Relaxed structures from a DFT study of S on O's site next to S on O's site in SiO2 (P3221)

They can include metastable forms and reference structures, such as a clean host or a free molecule. Learned potentials proposed many of the starting structures, and made any amorphous part.

A periodic cell (O94S2Si48, charge +1, net moment 1 μB), relaxed in r2SCAN:
144
Lattice="-12.2978 4.2601 0 -2.4596 -12.7802 0 7.3787 4.2601 10.8319" pbc="T T T"
Si -6.03 -10.452 0.023
Si -13.493 -6.278 0.049
Si -8.531 2.254 0.043
O -4.623 -1.907 0.438
O -11.929 2.236 0.516
O -7.044 -6.012 0.616
O -2.113 -6.048 0.633
O -9.54 -1.751 0.629
O -7.064 2.523 0.642
O -4.598 -10.14 0.7
O -12.019 -6.062 0.666
O -4.596 -6.753 1.145
O -9.513 -6.734 1.085
O -11.973 -2.584 1.146
O -7.077 -2.518 1.146
O -2.187 -11.027 1.231
O -2.156 -2.438 1.178
O -4.59 1.842 1.175
O -9.474 1.721 1.271
Si -3.681 -2.252 1.695
Si -11.001 1.762 1.733
Si -1.139 -6.622 1.782
Si -10.943 -6.504 1.779
Si -6.055 -6.511 1.794
Si -8.531 -2.252 1.79
Si -6.054 2.04 1.811
Si -3.645 -10.738 1.861
O -1.71 -7.999 2.392
O -11.506 0.419 2.441
O -6.549 0.632 2.422
O -1.804 0.663 2.432
O -11.381 -7.913 2.473
O -6.591 -7.883 2.457
O -9.051 -3.621 2.455
O -4.125 -3.603 2.452
O -3.817 -1.004 2.713
O -5.995 -5.383 2.947
O -8.443 -1.119 2.938
O -1.087 -5.561 3.003
O -10.884 -5.399 2.954
O -6.022 3.153 2.981
O -3.531 -9.707 3.099
S 0.826 -0.945 3.153
Si -2.869 0.043 3.473
Si -7.543 -8.481 3.622
Si -2.619 -8.49 3.638
Si -0.186 -4.394 3.62
Si -9.981 -4.239 3.618
Si -5.081 -4.23 3.598
Si -7.49 0.009 3.575
Si -9.772 4.459 3.765
O -8.493 -7.333 4.242
O -3.567 -7.316 4.207
O -1.17 -3.231 4.17
O -6.035 -3.093 4.226
O -8.43 1.176 4.19
O -3.717 1.21 4.179
O -10.945 -3.111 4.254
O 1.733 1.431 4.394
O -2.106 -0.785 4.634
O -1.65 -8.956 4.849
O 0.736 -4.892 4.838
O -9.062 -4.84 4.801
O -4.162 -4.832 4.786
O -6.591 -0.597 4.774
O -4.179 3.691 4.82
O -8.915 3.658 4.858
Si -1.435 -2.088 5.263
Si -8.554 -6.235 5.43
Si -3.642 -6.228 5.405
Si -6.096 -1.996 5.41
Si -8.4 2.224 5.408
Si -3.636 2.283 5.39
Si 1.277 -6.289 5.453
Si 1.397 2.506 5.555
S 0.405 -1.187 5.875
O -2.126 2.464 5.929
O -2.179 -5.989 6.046
O -6.938 2.421 6.024
O -7.098 -6.02 6.081
O -9.567 -1.768 6.089
O -4.64 -1.794 6.074
O 2.778 2.803 6.314
O -4.635 -6.754 6.571
O 0.267 -6.793 6.606
O -2.214 -2.621 6.555
O 2.93 -2.607 6.587
O -7.096 -2.492 6.573
O -4.516 1.741 6.636
O 0.327 1.893 6.595
O -7.115 6.031 6.576
Si -6.091 -6.532 7.234
Si -1.199 -6.517 7.216
Si -8.542 -2.259 7.238
Si -3.654 -2.295 7.249
Si -5.993 1.936 7.246
Si -1.175 2.048 7.167
Si 1.515 -2.372 7.295
Si 3.791 2.062 7.333
O 0.787 -3.716 7.757
O -1.655 0.64 7.797
O 3.19 0.648 7.85
O -1.76 -7.885 7.853
O -9.039 -3.65 7.882
O -4.17 -3.648 7.943
O -6.534 0.557 7.882
O -4.152 4.864 7.883
O -1.218 3.172 8.328
O -6.029 -5.426 8.412
O -1.113 -5.401 8.386
O 3.827 -5.394 8.399
O -3.498 -1.143 8.361
O -6.004 3.066 8.394
O 1.568 -1.331 8.512
O 3.963 3.05 8.589
Si -0.147 -4.265 8.985
Si -7.514 -0.006 9.042
Si -2.575 0.026 8.979
Si -5.101 4.238 9.031
Si -0.231 4.255 9.005
Si 2.409 -8.509 9.115
Si -5.123 -4.281 9.085
Si 2.355 -0.023 9.061
O -1.031 -3.064 9.589
O 3.861 -3.078 9.633
O 1.258 1.016 9.62
O -3.522 1.162 9.62
O -6.108 5.359 9.626
O -6.072 -3.141 9.719
O -1.127 5.391 9.719
O 1.476 -7.366 9.754
O 0.813 -4.849 10.141
O -1.623 -0.573 10.141
O 0.721 3.559 10.105
O -6.624 -0.629 10.239
O 3.332 -0.552 10.233
O -4.185 3.638 10.226
O 5.869 3.678 10.24
O -4.209 -4.899 10.271
Si 1.245 2.179 10.745
Si -1.11 -1.964 10.775
Si 3.799 -1.984 10.829
Si -3.617 2.244 10.817
Si 6.221 2.209 10.799
